orthorhombic HfOsSi in Ima2 | r2SCAN meta-GGA | density of states at the Fermi level: 0.26 per eV per atom
monoclinic Ca$_4$GdO(BO$_3$)$_3$ in Cm | r2SCAN meta-GGA | avg. Bader charge (Ca): 1.62 e | avg. Bader charge (Gd): 2.19 e | avg. Bader charge (B): 2.40 e | avg. Bader charge (O): -1.58 e
hexagonal V$_4$SnC$_2$As in P$\bar{6}$m2 | r2SCAN meta-GGA | avg. Bader charge (V): 1.29 e | avg. Bader charge (Sn): -0.59 e | avg. Bader charge (C): -1.81 e | avg. Bader charge (As): -0.95 e
hexagonal Cu$_{10}$Al$_3$ in P6$_3$/m | r2SCAN meta-GGA | avg. Bader charge (Cu): -0.49 e | avg. Bader charge (Al): 1.65 e
CsRhTeO6 in P312 | r2SCAN meta-GGA | hull distance: 28 meV atom⁻¹ | cohesion energy: 3.95 eV per atom | volumetric mass density: 4.78 g/cc | DFT+SOC formation energy: -1.113 eV per atom
Mg6PdAu in I4/mmm | r2SCAN meta-GGA | formation energy per atom: -0.36 eV per atom
hexagonal LaZnSn in P6$_3$/mmc | r2SCAN meta-GGA | hyperbolic window width: 0.00 eV | mean ε2 over 800–2500 nm (interband only, no Drude term): 21
hexagonal Ni$_2$HfSn in P6$_3$/mmc | r2SCAN meta-GGA | avg. Bader charge (Ni): -0.82 e | avg. Bader charge (Hf): 1.66 e | avg. Bader charge (Sn): -0.03 e
tetragonal CaRh$_4$In$_6$ in I$\bar{4}$2m | r2SCAN meta-GGA | nearest-neighbour bond length d(Rh–In): 2.60 Å | nearest-neighbour bond length d(Ca–Rh): 3.29 Å
monoclinic BiIn$_3$S$_6$ in P2$_1$/m | HSE06 hybrid DFT | calculated direct gap E$_g$^dir: 2.38 eV | calculated band gap in the presence of spin-orbit coupling: 1.97 eV | calculated smallest direct gap including spin–orbit coupling (SOC): 2.03 eV
cubic MgHfF$_6$ in Fm$\bar{3}$m | r2SCAN meta-GGA | energy offset between the first and second valence bands: 0.00 eV
C14H12CdN4OS2 in C2/c | r2SCAN+rVV10 | bulk-to-shear modulus ratio: 2.44 | P-wave velocity V$_P$: 3.96 km/s | transverse sound velocity: 2.04 km/s | mean acoustic wave velocity: 2.28 km/s | T$_D$: 305 K | minimum lattice thermal conductivity: 0.90 W/m·K
tetragonal Ti$_2$VB$_2$ in P4/mbm | r2SCAN meta-GGA | volume dependence of the magnetic moment, ∂ln m/∂ln V: 1.61 | bulk modulus: 195 GPa
rhombohedral ordered ScHf$_{0.5}$Zr$_{0.5}$ in R3m | r2SCAN meta-GGA | nearest-neighbour bond length d(Sc–Hf): 3.17 Å | nearest-neighbour bond length d(Sc–Zr): 3.20 Å
orthorhombic SrAg$_2$GaGe in Imm2 | r2SCAN meta-GGA | colour parameter L*: 77 | a* coordinate in CIELAB color space: 0.00 | CIELAB yellow-blue coordinate b*: -5 | CIELAB chroma C*: 5
orthorhombic ScZrIr in Pnma, 193Ir Mössbauer parameters | r2SCAN meta-GGA | Ir isomer shift relative to Ir metal: 2.54 mm/s